When an O atom (bonded to 2 Ga and 1 Zn; 3.01 Å from the defect) at interstitial H (charge -1; as a hydroxyl; nearest metals Ga at 2.5 Å, Ga at 2.6 Å, Ga at 2.6 Å, Ga at 2.6 Å and In at 2.6 Å) in a-In–Ga–Zn–O with cation ratio In:Ga:Zn = 1:2:1 is calculated with LAK on r²SCAN geometries (remark: such values missed their lab check; a learned potential made the glass; metals trap two of the electrons, and in HSE06 such forms are almost never as stable as charge +1), the ¹⁷O quadrupole coupling C_Q (eQV_zz/h) is 4.37 MHz. When a Zn atom (bonded to 4 O; 3.66 Å from the defect) at an O vacancy holding two H (charge +2; as one H on metal and a hydroxyl; the missing O was bonded to 1 In, 1 Ga and 2 Zn; nearest metals In at 1.8 Å, Zn at 2.0 Å, Zn at 2.2 Å, Ga at 2.4 Å and Zn at 3.6 Å) in a-In–Ga–Zn–O with cation ratio In:Ga:Zn = 2:1:1 is calculated with r2SCAN (remark: such values missed their lab check; a learned potential made the glass; the sign means little, as η is near 1), the ⁶⁷Zn quadrupolar coupling constant C_Q is 15.0 MHz and the EFG asymmetry parameter η is 0.94. When a free-standing (100) film of 8 cation layers cut from tetragonal (P42/nmc) HfO2 (indexed on a 3.6 × 3.6 × 5.2 Å cell, with 1 HF taken up on each face per 37 Å² cell) is calculated with one-shot HSE06 on r²SCAN+rVV10 orbitals and geometries (remark: not checked against measurements; it may have no barrier to the lower form; sensitive to the arrangement of H; only metastable; the k-mesh can miss a band edge), the bulk-referenced electron affinity (average of the two surfaces) is 1.99 eV. We ran HSE06+rVV10 on r²SCAN+rVV10 geometries on one Pd atom on free-standing monolayer 1H-MoTe2 with two Te vacancies, one in each face and as close as they can be (remark: the same calculation in r2SCAN+rVV10 missed its lab check) and found that its E$_{ads}$ at the most favorable site, referenced to the isolated atom, positive for binding is 3.87 eV, its saddle-point energy for permeation relative to the free atom is -2.94 eV, its relative energy of the deepest site (zero: adatom on pristine sheet) is -1.36 eV and its energy relative to an adatom on the pristine sheet at the transition state for passing through is -0.43 eV.